DFT (PBEsol) gives a (100)-oriented YRh2Ga2 surface (P4/nmm, No. 129) (4.2 Å thin film) a work function of 3.8 eV. r2SCAN meta-GGA gives Hf_Ti in TiNb4WC4 (P-1, No. 2) (site fraction 1/4) a cell length a of 3.136 Å, a lattice parameter b of 5.432 Å, a lattice parameter c of 7.627 Å, a ⟨dNN⟩ (dopant site, 6-fold coordination) of 2.256 Å and a volumetric strain based on volume per atom of 0.925 %. HSE06 hybrid DFT predicts that a (001)-oriented V11Fe surface (Immm, No. 71) (18.6 Å thin film) has a near-Fermi-level density of states (DOS, window half-width ≈ 0.2 eV) of 0.894 states/eV per atom. rVV10 predicts that Te_Ta (site 1 of 2) in 4Hb-tantalum(IV) sulfide (P6_3/mmc, No. 194) (25% Te substitution) has a near-Fermi-level density of states (DOS, window half-width ≈ 0.4 eV) of 0.510 states/eV per atom. vdW-DF-cx predicts that In_Ti in zinc titanium nitride (ZnTiN2) (Pna2_1, No. 33) (site fraction 1/8) (remark: doubtful: the moment doesn't fit the electron count, so bands are partly filled on this k-mesh) has a total spin magnetic moment of the cell of 0.583 μ_B and a highest spin moment of any atom of 0.070 μ_B. SevenNet-0+D3(BJ) (machine-learned potential) gives K2Cd2F2Br3Cl (Pm, No. 6) a K0 of 17 GPa. SevenNet-0 (machine-learned potential) predicts that Y5ZrN6 (C2/m) has a lowest optical phonon frequency at Γ (imaginary shown as negative) of 124.0 1/cm. DFT (PBEsol) predicts that Sc3Ru2Cu (P4/mmm) has a theoretical band gap of 0.0 eV. DFT (PBEsol) predicts that a (001)-oriented Ni2AlP surface (P2_1/c, No. 14) (7.8 Å thin film) has a work function of 4.6 eV. DFT (PBEsol) predicts that MnCoNi6 (C2/m) has a near-Fermi-level density of states (DOS, window half-width ≈ 0.4 eV) of 1.341 states/eV per atom, a spin polarization around the Fermi energy of -36.44 % and a highest spin moment of any atom of 3.057 μ_B. HSE06 hybrid DFT gives BeZn3S2Se2 (R3m, No. 160) an average volume per atom of 20 Å3/atom. r2SCAN meta-GGA gives a (101)-oriented U2O2Te surface (I4/mmm, No. 139) (3.7 Å thin film) a VBM depth below vacuum of 2.2 eV. HSE06 hybrid DFT gives MgPb4S4Se (C2/m) a theoretical largest eigenvalue gap in the neighborhood of the Fermi level of 1.103 eV and a theoretical HOMO-LUMO gap of 1.103 eV. MS0 predicts that a (001)-oriented ScMoO4F surface (C2/m, No. 12) (14.8 Å thin film) (remark: doubtful: it includes the strain energy of another functional's geometry) has a surface energy σ of 0.5 J/m^2. r2SCAN meta-GGA predicts that Ru2Al11Pb (Imm2, No. 44) (dopants close together) has a minimum distance between the two lead atoms of 2.938 Å. SCAN+rVV10 gives the (010) surface of In2GaP2Sb (Cm) (8.4 Å film) a conduction band minimum below the vacuum level of 3.9 eV. rSCAN predicts that TaCrP (P-62m, No. 189) (remark: doubtful: it includes the strain energy of another functional's geometry) has an enthalpy of formation of -0.7 eV atom⁻¹. HSE12s predicts that a film, in (100) orientation, of AgIn (thickness t ≈ 13 Å (ordered-cell indices)) has a theoretical band gap of 0.0 eV. DFT (PBEsol) gives a (10-11)-oriented Cr2Pd2C surface (R-3m, No. 166) (9.6 Å thin film) a net magnetization of 0.2 Bohr magnetons per atom. DFT-LDA gives the (001) surface of LiCaSb (Pnma) (16.4 Å film) a theoretical lowest direct bandgap of 0.734 eV. SOGGA predicts that MgPd3P (P2_1/m, No. 11) (remark: doubtful: it includes the strain energy of another functional's geometry) has an enthalpy of formation of -0.6 eV atom⁻¹. HSE06 hybrid DFT predicts that As substituting for Se (next to 2 Bi, 3 In and 1 La) in LaIn2BiSe4 (P2/m) (1 in 16) (remark: doubtful: it includes the strain energy of another functional's geometry) has a ΔE_sub of 1.4 eV. r2SCAN+D3(BJ)-ATM predicts that BeZnGe2As4 (I-4, No. 82) has a mh* (harmonic average over directions) of 0.167 mₑ. HSE06+D3(BJ) predicts that Bi10Se3 (R-3m) has a theoretical HOMO-LUMO gap of 0.016 eV. r2SCAN+D3(BJ) gives Vac_S^× in ZrSHCl (R3m, No. 160) (28-site supercell, all Δμ = 0 relative to the elemental phases) an E_f of 3.7 eV. DFT (PBEsol) gives a (010)-oriented MgLa2PtO6 surface (P2_1/c, No. 14) (8.5 Å thin film) a conduction band minimum below the vacuum level of 4.8 eV. r2SCAN meta-GGA gives the (110) surface of Sr2MgAu (P4/mmm) (8.1 Å film) a work function of 2.6 eV. DFT (PBEsol) gives a (110)-oriented SrHN surface (I4mm, No. 107) (10.6 Å thin film) a theoretical band gap of 1.1 eV. DFT-LDA gives a (100)-oriented ZrTiCu surface (P4/nmm, No. 129) (4.6 Å thin film) a near-Fermi-level density of states (DOS, window half-width ≈ 0.2 eV) of 1.458 states/eV per atom. DFT (PBEsol) gives a (100) film of Ca2Cu2Ga (about 8 Å thick, with Mg for the outermost Ca) a work function of 4.2 eV. r2SCAN meta-GGA predicts that a neutral Mg vacancy (next to 6 Mg and 8 Rh) in Mg2Rh3Si (Cmmm) (36-atom cell, from the pure elements) has an E_f of 3.4 eV. PET-OMat-S (machine-learned potential) predicts that a neutral C vacancy (site 2 of 2) in TiMoC (R3m) (24-atom cell, from the pure elements) has an E_f of 2.1 eV.